Compound & Space group & System & Method & Remark & Result \\
\hline
Zr3SSe5 & P31m & - & PET-OMAD-S+D3(BJ) (machine-learned potential) & - & V/N 22.3 Å³/atom \\
GePb₂Te₃ & No. 164 & at 6 GPa & PET-OMAD-S (machine-learned potential) & - & lowest q = 0 optical phonon frequency ν_opt (minus sign if imaginary) 69.05 1/cm \\
InGa₂BSb₄ & No. 6 & (001) in-plane biaxial strain of +3%, no out-of-plane cell relaxation & MS-B86bl & - & computed band-gap energy 0.00 eV \\
Nb-V-Rh compound NbV₂Rh₃ & No. 123 & - & RPA@r²SCAN & - & formation energy -0.42 eV per atom \\
Sb₂SiO₅ & No. 36 & - & HLE17 & - & effective mass of electrons 0.48 m_e \\
BiSbTe3 & Cm & - & LDA & - & bulk elastic modulus 37 GPa \\
zinc cadmium indium sulfide (Zn₃Cd₂In₂S₈) & No. 22 & (001)-plane biaxial strain: -2.4% & LDA & - & V/N 21.5 Å³/atom \\
CsLiPdF6 & P312 & - & SOGGA & - & lowest q = 0 optical phonon frequency ν_opt (minus sign if imaginary) 49.31 1/cm \\
TaNbMo2 & P4/mmm & - & r2SCAN & - & formation energy -0.17 eV per atom \\
TiSi₂O₆ & No. 5 & - & PBEsol & - & computed band-gap energy 4.27 eV \\
Zr-Co compound Zr₂Co & No. 139 & - & PBEsol & without LO-TO splitting & maximum zone-center phonon frequency (no LO-TO splitting) 227 1/cm \\
Ti-Mo compound Ti₃Mo₅ & No. 115 & - & PBEsol & - & bulk resistivity at room temperature 18.9 μΩ cm \\